formula	case	functional	remark	shortest N-Ti bond length between adsorbate and surface [angstrom]
W(NtBu)2(NMe2)2 adsorbed on TiN(111), with a full layer of O in the places of the next N	non-dissociative adsorption, θ = 0.68 nm⁻²	vdW-DF2	an idealized termination; a bond of the surface opens	2.13